First-principles data

Crystal & Space group & System & Theory & Remark & Result \\
\hline
monoclinic ordered AlI0.5Br0.5 & #12 & - & PET-OMAD-S+D3(BJ) (machine-learned potential) & - & volume 33.0 Å³/atom \\
hexagonal NaNbTe2 & #187 & - & MACE-MPA-0 (machine-learned potential) & - & E_f -0.61 eV atom⁻¹ \\
rhombohedral ordered Na0.25Li0.75AuBr2 & #166 & (0001) in-plane biaxial strain of +2.4%, no out-of-plane cell relaxation & HSE06 & - & average nearest-neighbor distance 2.522 angstrom; shortest Li–neighbor distance in the first coordination shell 2.806 angstrom; maximum first-shell bond length around lithium 2.860 angstrom \\
orthorhombic ordered Sn0.5Si0.5O2 & #65 & - & LDA & - & E_f -2.50 eV atom⁻¹ \\
monoclinic GeO4Ti & #14 & - & r2SCAN & - & E_f -2.57 eV atom⁻¹ \\
BaW2O6 & P-31m & - & vdW-DF2 & - & reflectivity at 589 nm 8.891 %; real refractive index (589 nm) 1.850; k at 589 nm 0.013; real refractive index (193 nm) 1.780; k at 193 nm 0.551 \\
trigonal disilver selenide & #164 & - & r2SCAN & - & density of states within about 0.2 eV of the Fermi energy 0.165 states/eV per atom; C11 106.7 GPa; C12 61.76 GPa; C13 51.77 GPa; C33 66.73 GPa; C44 8.82 GPa \\
stannite CZGeSe & #121 & at 0.5 GPa & r2SCAN & - & volumetric change -0.700 % \\
tetragonal Al12CoPt3 & #123 & - & EAM (force field) & - & compression modulus 134 GPa \\
triclinic Ag2Br2HgI2 & #1 & - & optB88-vdW & - & electron band mass 0.23 m₀ \\
YScOS2 & P4/nmm & on the lattice of LaScOS2 & HSE06 & - & calculated band-gap energy 1.16 eV \\
Pb4HgTe5 & I4/mmm & - & r2SCAN+rVV10 & doubtful: the average over energy may be far from the value at the Fermi level itself, and can even change the other way & density of states within about 0.2 eV of the Fermi energy 0.144 states/eV per atom \\
Sc5Ag4Zn & P4/mmm & - & r2SCAN-L & - & E_f -0.25 eV atom⁻¹ \\
GdOCl & P4/nmm & -3% uniaxial strain along [001] & r2SCAN & - & magnetic moment per atom 2.33 Bohr magnetons per atom \\
tetragonal In3NaSb2Te2 & #115 & fixed AgIn3Sb2Te2 cell & evGW@r2SCAN & - & calculated minimum vertical band gap 1.294 eV \\
rhombohedral AlNaSSe & #160 & - & r2SCAN & - & electron band mass 0.39 m₀ \\
monoclinic K2O5Sn2 & #12 & - & MACE-MPA-0 (machine-learned potential) & - & wavenumber of the lowest-lying optical phonon at the Brillouin zone centre (negative if imaginary) -99.86 cm^-1 \\
orthorhombic PdPtSe4 & #29 & - & r2SCAN & - & density of states within about 0.4 eV of the Fermi energy 0.611 states/eV per atom \\
rhombohedral AsB4P3 & #160 & - & HSE06 & - & calculated minimum vertical band gap 3.582 eV; mh* (harmonic average over directions) 0.272 m₀ \\
rhombohedral Ag6PSbTe6 & #160 & - & r2SCAN & doubtful & electron band mass 0.51 m₀ \\
chalcopyrite CuGaTe2 & I-42d & +3% uniaxial strain along [100], other dimensions held & GLLB-SC & - & electron band mass 0.06 m₀ \\
orthorhombic Ge4Sc3 & #63 & - & MACE-MPA-0 (machine-learned potential) & - & shear modulus (VRH average) 55.23 GPa; VRH-averaged elastic modulus E 135.0 GPa; Poisson's ratio (Voigt–Reuss–Hill average) 0.223; polycrystalline longitudinal elastic wave velocity vl 5.416 km s⁻¹; polycrystalline shear wave velocity 3.236 km s⁻¹; Debye temperature from elastic wave velocities 398.6 K \\
L12 Ni3Sn & #221 & uniaxially strained by -2.4% along [001] & PET-OMat-S (machine-learned potential) & - & total energy per atom referenced to zero strain 3.290 meV/atom; σ_uniaxial (tensile > 0) -3.304 GPa \\
trigonal Mn4NbO9Ta & #158 & fixed Mg4TaNbO9 cell & r2SCAN & - & maximum site-projected spin moment 4.468 μB \\